formula  case  method  remark  result
scission of surface-bound CCCCC into surface-bound CCCC and a carbon adatom on Ru(10-15)  -  harmonic transition-state theory on optB88-vdW//rev-vdW-DF2  the same calculation in rev-vdW-DF2 missed its lab check on barriers  log10(k<sub>f</sub>/s⁻¹) at 200 °C 1.6; log10(k<sub>f</sub>/s⁻¹) at 300 °C 3.6; log10(k<sub>f</sub>/s⁻¹) at 400 °C 5.0; log10 k<sub>b</sub> (s⁻¹ per site, unit coverages) at 300 °C -1.4
splitting of CHCHCC* into co-products C<sub>2</sub>H<sub>2</sub>* and C2* on the (110) face of molybdenum  -  harmonic transition-state theory on optB88-vdW//rev-vdW-DF2  the same calculation in rev-vdW-DF2 missed its lab check on barriers  log10(k<sub>f</sub>/s⁻¹) at 200 °C 9.9; log10(k<sub>f</sub>/s⁻¹) at 300 °C 10.4; log10(k<sub>f</sub>/s⁻¹) at 400 °C 10.8; log10 k<sub>b</sub> (s⁻¹ per site, unit coverages) at 300 °C 0.6
dissociation of adsorbed CHNH into adsorbed CNH and H on Rh(111)  -  harmonic transition-state theory on rev-vdW-DF2  this method missed its lab check on barriers  log10(k<sub>f</sub>/s⁻¹) at 200 °C 6.5; log10(k<sub>f</sub>/s⁻¹) at 300 °C 7.7; log10(k<sub>f</sub>/s⁻¹) at 400 °C 8.6; log10 k<sub>b</sub> (s⁻¹ per site, unit coverages) at 300 °C 4.9
the reaction CH3CH(CH3)NC(CH3)NC(CH2)CH3* + O* → CH3CH(CH2)NC(CH3)NC(CH2)CH3* + OH* on Cu(111)  -  harmonic transition-state theory on r2SCAN+rVV10//rev-vdW-DF2  the same calculation in rev-vdW-DF2 missed its lab check on barriers  log10 of the forward rate constant in s⁻¹ at 200 °C, per site at unit coverages 2.3; log10 of the forward rate constant in s⁻¹ at 300 °C, per site at unit coverages 4.0; log10 of the forward rate constant in s⁻¹ at 400 °C, per site at unit coverages 5.2; log10 k<sub>b</sub> (s⁻¹ per site, unit coverages) at 300 °C 3.9
reaction CH<sub>2</sub>* + O* → CH* + OH* on the Ir(211) surface  -  harmonic transition-state theory on r2SCAN+rVV10//rev-vdW-DF2  the same calculation in rev-vdW-DF2 missed its lab check on barriers  log10 of the forward rate constant in s⁻¹ at 200 °C, per site at unit coverages -3.8; log10 of the forward rate constant in s⁻¹ at 300 °C, per site at unit coverages -0.9; log10 of the forward rate constant in s⁻¹ at 400 °C, per site at unit coverages 1.1; log10 k<sub>b</sub> (s⁻¹ per site, unit coverages) at 300 °C -2.3
reaction SiCH3* + H* → CH4* + Si* on Si-terminated hexagonal MoSi2(10-11)  -  harmonic transition-state theory on RPBE//rev-vdW-DF2  -  log10 of the forward rate constant in s⁻¹ at 200 °C, per site at unit coverages -8.6; log10 of the forward rate constant in s⁻¹ at 300 °C, per site at unit coverages -4.8; log10 of the forward rate constant in s⁻¹ at 400 °C, per site at unit coverages -2.1; log10 k<sub>b</sub> (s⁻¹ per site, unit coverages) at 300 °C -4.8
the reaction Cu(iPr-amd)* → Cu(CH3CH(CH2)NC(CH3)NCH(CH3)CH3)* + H* on Al-terminated θ-CuAl2(001) precovered with 15.9 Al per nm²  1.83 nm² cell, iPr-amd: N,N'-diisopropylacetamidinate  harmonic transition-state theory on rev-vdW-DF2  this method missed its lab check on clean surfaces' barriers; may be too fast, as any rise to the separated fragments isn't counted  log10(k<sub>f</sub>/s⁻¹) at 200 °C -6.6; log10(k<sub>f</sub>/s⁻¹) at 300 °C -3.2; log10(k<sub>f</sub>/s⁻¹) at 400 °C -0.8; reactive sticking coefficient at 300 °C (log10) 0.0
reaction Ti(CH3NCH2)(N(CH3)2)Cl2* → Ti(N(CH3)2)Cl2* + CH3NCH2* on Si-terminated C54-TiSi2(111)  -  harmonic transition-state theory on r2SCAN+rVV10//rev-vdW-DF2  the same calculation in rev-vdW-DF2 missed its lab check on barriers; only an estimate, as no saddle converged  log10(k<sub>f</sub>/s⁻¹) at 200 °C 4.3; log10(k<sub>f</sub>/s⁻¹) at 300 °C 6.0; log10(k<sub>f</sub>/s⁻¹) at 400 °C 7.1; log10 k<sub>b</sub> (s⁻¹ per site, unit coverages) at 300 °C 0.8